Formula  Case  Functional  Remark  Result
pair of neutral H and Mn atoms in vacuum  lowest electronic state found, positive if the Mn end is positive  scalar-relativistic r²SCAN  -  dipole moment μ at an interatomic distance of 1.2 Å 1.24 D; dipole moment μ at an interatomic distance of 1.3 Å 1.19 D
gaseous PbCl4  -  PBE0-D3(BJ)  -  electric dipole moment 0.01 D; HOMO eigenvalue -9.80 eV; calculated ΔE_HOMO-LUMO 5.08 eV; ZPE 11.0 kJ/mol; standard molar entropy S°_m(298 K) 375 J/(mol K); harmonic ν̃ of the most intense IR band 352 cm⁻¹
gaseous WMe  name: methyltungsten  ωB97M-V without VV10//ωB97X-D3(BJ)  -  μ 1.19 D
gaseous GaMe(NHMe)  name: methyl(methylamido)gallium  ωB97M-V without VV10//ωB97X-D3(BJ)  -  μ 0.48 D
pair of neutral Ti and Co atoms in vacuum  lowest electronic state found, positive if the Co end is positive  scalar-relativistic r²SCAN  -  dipole moment μ at an interatomic distance of 1.1 Å -3.07 D; dipole moment μ at an interatomic distance of 1.2 Å -1.44 D; dipole moment μ at an interatomic distance of 1.3 Å -1.71 D; dipole moment μ at an interatomic distance of 1.4 Å -1.84 D; dipole moment μ at an interatomic distance of 1.5 Å -1.94 D; dipole moment μ at an interatomic distance of 1.6 Å -2.00 D
pair of neutral H and La atoms in vacuum  lowest electronic state found, positive if the La end is positive  scalar-relativistic r²SCAN  -  dipole moment μ at an interatomic distance of 0.25 Å 0.88 D; dipole moment μ at an interatomic distance of 0.3 Å 1.04 D; dipole moment μ at an interatomic distance of 0.35 Å 1.24 D; dipole moment μ at an interatomic distance of 0.4 Å 1.38 D; dipole moment μ at an interatomic distance of 0.45 Å 1.21 D; dipole moment μ at an interatomic distance of 0.5 Å 0.15 D
pair of neutral Ni and Xe atoms in vacuum  lowest electronic state found, positive if the Xe end is positive  scalar-relativistic r²SCAN  -  dipole moment μ at an interatomic distance of 0.7 Å -2.61 D; dipole moment μ at an interatomic distance of 0.8 Å 0.14 D; dipole moment μ at an interatomic distance of 0.9 Å 1.54 D; dipole moment μ at an interatomic distance of 1 Å 1.13 D; dipole moment μ at an interatomic distance of 1.1 Å 0.09 D; dipole moment μ at an interatomic distance of 1.2 Å -0.81 D
gaseous SnH2(OH2)  -  PBE0-D3(BJ)  -  electric dipole moment 2.52 D; HOMO eigenvalue -6.05 eV; calculated ΔE_HOMO-LUMO 4.35 eV; ZPE 93.7 kJ/mol; standard molar entropy S°_m(298 K) 304 J/(mol K); harmonic ν̃ of the most intense IR band 1662 cm⁻¹
gaseous AlCpCl2  name: dichloro(cyclopentadienyl)aluminium  ωB97M-V without VV10//ωB97X-D3(BJ)  -  μ 4.08 D
gaseous [ZrPh4]2  -  PBE0-D3(BJ)  -  electric dipole moment 2.78 D; HOMO eigenvalue -6.61 eV; calculated ΔE_HOMO-LUMO 4.30 eV; ZPE 1894.8 kJ/mol; standard molar entropy S°_m(298 K) 1110 J/(mol K); harmonic ν̃ of the most intense IR band 3204 cm⁻¹
gaseous ReCl5  name: rhenium pentachloride  ωB97M-V without VV10//ωB97X-D3(BJ)  -  μ 0.01 D
gaseous TaCl4I  name: tetrachloroiodotantalum  ωB97M-V without VV10//ωB97X-D3(BJ)  -  μ 0.47 D
gaseous SiHCl2(CH2CH2CH3)  -  ωB97X-D3(BJ)  -  dipole moment μ 2.13 D
gaseous Co(acac)(CO)2  acac: acetylacetonato  PBE0-D3(BJ)  a ground state's spin is unsure  electric dipole moment 2.06 D; HOMO eigenvalue -6.40 eV; calculated ΔE_HOMO-LUMO 4.74 eV; ZPE 336.7 kJ/mol; standard molar entropy S°_m(298 K) 507 J/(mol K); harmonic ν̃ of the most intense IR band 2114 cm⁻¹
pair of neutral P and Co atoms in vacuum  lowest electronic state found, positive if the Co end is positive  scalar-relativistic r²SCAN  -  dipole moment μ at an interatomic distance of 1.8 Å 3.00 D; dipole moment μ at an interatomic distance of 2 Å 3.44 D
gaseous GeH3I  -  PBE0-D3(BJ)  -  electric dipole moment 1.73 D; HOMO eigenvalue -7.57 eV; calculated ΔE_HOMO-LUMO 6.30 eV; ZPE 62.4 kJ/mol; standard molar entropy S°_m(298 K) 284 J/(mol K); harmonic ν̃ of the most intense IR band 814 cm⁻¹